Simulation summary

With HSE06-D3(BJ)//r²SCAN+rVV10, we obtain for the reaction SiH2Cl2(g) + H* → SiH2Cl* + HCl(g) (exchange with a surface group; the molecule's Si atom gives one of its own H atoms to the leaving group, and takes the surface's) at a surface Si atom on SiC (4H polytype, (11-20) face, H-covered) (cell area 1.07 nm²) (remark: not checked against measurements; a lower path may exist) a transition-state energy above the adsorbed reactants of 2.57 eV, a relative energy of the TS (separated reactants = 0) of 2.16 eV, a reverse energy barrier from the product state before desorption of 1.78 eV and an overall barrier E<sub>b</sub> (biggest climb from any state to a downstream state, up to and including desorption) of 2.57 eV.
Calculations on the exchange reaction MoOF<sub>4</sub>(g) + SiH<sub>2</sub>I<sub>2</sub>(g) → MoOF<sub>3</sub>I(g) + SiH<sub>2</sub>FI(g) with CCSD(T)//ωB97X-D3(BJ) (remark: not checked against measurements; part of the path wasn't followed, so the barrier may be higher; its basis overbinds saddles with such heavy atoms, so the barrier is probably too low) yield a H(TS) − ΣH(isolated reactants) at 298 K for the singlet path of 35.9 kJ mol⁻¹.